AMSET without the carriers' screening of phonons (r2SCAN's bands fitted to HSE06's, with spin-orbit coupling) gives Ag2BeGeTe4 (space group I-4) (temperature: 300, bands: hse06, carriers: electrons, doping: 19) a μ_e (AMSET, 300 K) of 350 cm2/V·s, an AMSET-calculated n-type mobility at 300 K along the axis with the second-highest mobility of 342 cm2/V·s, a polar optical phonon (POP) fraction of intrinsic electron scattering at 300 K of 87 %, a polar optical phonon scattering rate of electrons in the pure crystal at 300 K of 14.0 per ps, an electron mobility at n = 10¹⁹ cm⁻³ and 300 K (AMSET) of 179 cm2/V·s and an AMSET n-type conductivity at 300 K for n = 10¹⁹ cm⁻³ of 287 S/cm.